Simulation summary

Sn8Ge [P1] | r2SCAN | density 5.19 g/cm³ | energy above competing phases 65 meV/atom | cohesive energy 3.23 eV/atom
monoclinic SiP₆SeCl₂ [#14] | r2SCAN+rVV10 | density 2.55 g/cm³ | energy above competing phases 23 meV/atom | cohesive energy 3.57 eV/atom